Formula & Space group & Case & Functional & Result \\
\hline
monoclinic Fe2Pt3Ni & P2/m & under +3% shear between [001] and [010] & MACE-MPA-0 (machine-learned potential) & ΔE vs. the undeformed cell 3.099 meV per atom; shearing stress (τ) 2.382 GPa \\
tetragonal BaCaTi2O6 & I-42m & (100)-plane biaxial strain: +3.6% & PET-MAD-S 1.6 (machine-learned potential) & ΔE vs. the undeformed cell 33.22 meV per atom; average in-plane stress (tensile positive) 11.55 GPa \\
cubic Al3GaAs4 & P-43m & (111)-plane biaxial strain: +4.5% & DFT-PBE & ΔE vs. the undeformed cell 40.75 meV per atom; average in-plane stress (tensile positive) 5.680 GPa \\
hexagonal Sn3Ge3N8 & P-6 & +2% [1-100] uniaxial strain & DFT-PBEsol & ΔE vs. the undeformed cell 2.063 meV per atom; uniaxial tensile stress (negative in compression) 2.495 GPa \\